| Formula | Symmetry | Case | Theory | Remark | Result |
|---|---|---|---|---|---|
| Nd₂(C₂O₄)₃·6H₂O | No. 2 | (01-1)-oriented surface, outermost layer a half-occupied layer of C₂H₄, subsurface O, from the bulk band edges | r²SCAN+rVV10 | 4f levels left out | ionization energy 5.92 eV |
| PtAs2 | Pa-3 | C on As's site, in the growth that favours it most | r²SCAN with HSE06 band edges | - | formation energy with Fermi level in mid gap 3.40 eV |
| 2H-stannic sulfide | - | Cl_S, growth conditions giving the lowest defect formation energy | r²SCAN+rVV10 with HSE06 band edges | further charges may be stable | formation energy with Fermi level in mid gap -0.05 eV |
| TiₓLu₁₋ₓB₂ (x = 0.75) | No. 191 | configurationally random alloy | DFT (r2SCAN) | - | volume 9.1 Å³/atom |